With r2SCAN + spin-orbit coupling, we obtain for free carriers (electrons) in hafnium platinum indium antimonide Hf2Pt2InSb (space group I-42d, #122) (remark: The undoped crystal's own electrons and holes change the coefficient by 10 μV/K or more up to 10¹⁸ per cm³ at 900 K, and the second set's often at heavier doping and lower temperature too. Those values hang on the gap, and on giving electrons and holes the same relaxation time. HSE06 gives these bands a gap of 1.10 eV) a Seebeck coefficient at 600 K (doping 1e+18 per cm³) of -669 μV/K, a Seebeck coefficient at 600 K (doping 1e+19 per cm³) of -472 μV/K, a Seebeck coefficient at 600 K (doping 1e+20 per cm³) of -276 μV/K and a Seebeck coefficient at 600 K (doping 1e+21 per cm³) of -100 μV/K.
Calculations on free carriers (electrons) in α-yttrium sulfide fluoride (space group P4/nmm, #129) with HSE06 + spin-orbit coupling yield a Seebeck coefficient at 600 K (doping 1e+18 per cm³) of -475 μV/K, a Seebeck coefficient at 600 K (doping 1e+19 per cm³) of -280 μV/K and a Seebeck coefficient at 600 K (doping 1e+20 per cm³) of -110 μV/K.
With r2SCAN + spin-orbit coupling, we obtain for holes in Cd2OSe (space group I-42d, #122) (remark: The undoped crystal's own electrons and holes change the coefficient by 10 μV/K or more up to 10¹⁸ per cm³ at 300 K, up to 10¹⁹ at 600 K and up to 10²⁰ at 900 K, and the second set's often at heavier doping and lower temperature too. Those values, of which some even have their sign reversed, hang on the gap, and on giving electrons and holes the same relaxation time. r2SCAN usually makes a gap too narrow. HSE06 gives these bands a gap of 0.81 eV) a Seebeck coefficient at 600 K (doping 1e+18 per cm³) of -176 μV/K, a Seebeck coefficient at 600 K (doping 1e+19 per cm³) of 257 μV/K, a Seebeck coefficient at 600 K (doping 1e+20 per cm³) of 286 μV/K and a Seebeck coefficient at 600 K (doping 1e+21 per cm³) of 136 μV/K.
Calculations on holes in Rb-Li-Al-Bi compound Rb2LiAlBi2 (space group Ibam, #72) with r2SCAN + spin-orbit coupling (remark: The undoped crystal's own electrons and holes change the coefficient by 10 μV/K or more up to 10¹⁸ per cm³ at 600 K and up to 10¹⁹ at 900 K, and the second set's often at heavier doping and lower temperature too. Those values hang on the gap, and on giving electrons and holes the same relaxation time. r2SCAN usually makes a gap too narrow. HSE06 gives these bands a gap of 0.55 eV) yield a Seebeck coefficient at 600 K (doping 1e+18 per cm³) of 489 μV/K, a Seebeck coefficient at 600 K (doping 1e+19 per cm³) of 314 μV/K, a Seebeck coefficient at 600 K (doping 1e+20 per cm³) of 125 μV/K and a Seebeck coefficient at 600 K (doping 1e+21 per cm³) of 54 μV/K.
With r2SCAN + spin-orbit coupling, we obtain for holes in calcium lanthanum copper sulfide CaLa4Cu6S10 (space group P-1, #2) a Seebeck coefficient at 600 K (doping 1e+18 per cm³) of 637 μV/K, a Seebeck coefficient at 600 K (doping 1e+19 per cm³) of 440 μV/K, a Seebeck coefficient at 600 K (doping 1e+20 per cm³) of 252 μV/K and a Seebeck coefficient at 600 K (doping 1e+21 per cm³) of 97 μV/K.
With r2SCAN + spin-orbit coupling, we obtain for holes in CaCuN (space group P42/mmc) (remark: The undoped crystal's own electrons and holes change the coefficient by 10 μV/K or more up to 10¹⁹ per cm³ at 600 K and up to 10²⁰ at 900 K, and the second set's often at heavier doping and lower temperature too. Those values, of which some even have their sign reversed, hang on the gap, and on giving electrons and holes the same relaxation time. r2SCAN usually makes a gap too narrow. HSE06 gives these bands a gap of 1.36 eV) a Seebeck coefficient at 600 K (doping 1e+18 per cm³) of -194 μV/K, a Seebeck coefficient at 600 K (doping 1e+19 per cm³) of 411 μV/K, a Seebeck coefficient at 600 K (doping 1e+20 per cm³) of 427 μV/K and a Seebeck coefficient at 600 K (doping 1e+21 per cm³) of 233 μV/K.
With HSE06 + spin-orbit coupling, we obtain for holes in SrYCuSe3 (space group Cmcm) a Seebeck coefficient at 600 K (doping 1e+18 per cm³) of 582 μV/K, a Seebeck coefficient at 600 K (doping 1e+19 per cm³) of 386 μV/K, a Seebeck coefficient at 600 K (doping 1e+20 per cm³) of 208 μV/K and a Seebeck coefficient at 600 K (doping 1e+21 per cm³) of 74 μV/K.
Calculations on holes in barium gallium tin arsenide Ba2GaSnAs (space group P21/m, #11) with r2SCAN + spin-orbit coupling (remark: The undoped crystal's own electrons and holes change the coefficient by 10 μV/K or more up to 10¹⁹ per cm³ at 300 K, up to 10²⁰ at 600 K and up to 10²⁰ at 900 K, and the second set's often at heavier doping and lower temperature too. Those values hang on the gap, and on giving electrons and holes the same relaxation time. r2SCAN usually makes a gap too narrow. HSE06 gives these bands a gap of 0.22 eV) yield a Seebeck coefficient at 600 K (doping 1e+18 per cm³) of 29 μV/K, a Seebeck coefficient at 600 K (doping 1e+19 per cm³) of 47 μV/K, a Seebeck coefficient at 600 K (doping 1e+20 per cm³) of 97 μV/K and a Seebeck coefficient at 600 K (doping 1e+21 per cm³) of 20 μV/K.
Calculations on holes in Sr4Bi2O (space group I4/mmm) with r2SCAN + spin-orbit coupling (remark: The undoped crystal's own electrons and holes change the coefficient by 10 μV/K or more up to 10¹⁸ per cm³ at 900 K, and the second set's often at heavier doping and lower temperature too. Those values hang on the gap, and on giving electrons and holes the same relaxation time. r2SCAN usually makes a gap too narrow. HSE06 gives these bands a gap of 0.86 eV) yield a Seebeck coefficient at 600 K (doping 1e+18 per cm³) of 507 μV/K, a Seebeck coefficient at 600 K (doping 1e+19 per cm³) of 314 μV/K, a Seebeck coefficient at 600 K (doping 1e+20 per cm³) of 143 μV/K and a Seebeck coefficient at 600 K (doping 1e+21 per cm³) of 31 μV/K.
With r2SCAN + spin-orbit coupling, we obtain for holes in tugtupite (AlBeNa4Si4O12Cl) (remark: The holes are so heavy that they may hop rather than move in bands, which the calculation assumes) a Seebeck coefficient at 600 K (doping 1e+18 per cm³) of 815 μV/K, a Seebeck coefficient at 600 K (doping 1e+19 per cm³) of 616 μV/K, a Seebeck coefficient at 600 K (doping 1e+20 per cm³) of 418 μV/K and a Seebeck coefficient at 600 K (doping 1e+21 per cm³) of 216 μV/K.
Calculations on free carriers (electrons) in cesium lithium aluminum fluoride Cs2LiAl3F12 (space group R-3m, #166) with r2SCAN + spin-orbit coupling yield a Seebeck coefficient at 600 K (doping 1e+18 per cm³) of -495 μV/K, a Seebeck coefficient at 600 K (doping 1e+19 per cm³) of -300 μV/K and a Seebeck coefficient at 600 K (doping 1e+20 per cm³) of -125 μV/K.
Calculations on holes in calcium titanium tin oxide CaTi2SnO6 (space group Amm2, #38) with HSE06 + spin-orbit coupling yield a Seebeck coefficient at 600 K (doping 1e+18 per cm³) of 651 μV/K, a Seebeck coefficient at 600 K (doping 1e+19 per cm³) of 453 μV/K, a Seebeck coefficient at 600 K (doping 1e+20 per cm³) of 258 μV/K and a Seebeck coefficient at 600 K (doping 1e+21 per cm³) of 92 μV/K.